DFT results

With MACE-MPA-0 (machine-learned potential), we obtain for tetragonal ordered TiMo₀.₅W₀.₅Co₃Pt₃ (I4̄2m) a G_VRH of 101.5 GPa, a VRH-averaged elastic modulus E of 264.8 GPa, a maximum zone-centre phonon frequency ω_max of the modelled cell of 236.2 cm-1, a ΔE_mix vs. P4̄m2 TiMoCo₃Pt₃ and P4̄m2 TiWCo₃Pt₃ of 0.284 meV atom⁻¹, a Voigt-Reuss-Hill Poisson ratio ν_VRH of 0.305 and a longitudinal acoustic velocity (polycrystalline average) of 5.045 km/s.
With mBEEF, we obtain for a P-for-S substitution (P_S) in orthorhombic NaCNS (Pnma) (substitution level 1/8) (remark: doubtful: it includes the strain energy of another functional's geometry) a substitution energy of 2.21 eV.